DFT results

hexagonal B2Ir3Lu (P6/mmm, no. 191), Sc-for-Lu substitution, substitution level 1/6 by AM05 (remark: doubtful: it includes the strain energy of another functional's geometry) → ΔE_sub 0.29 eV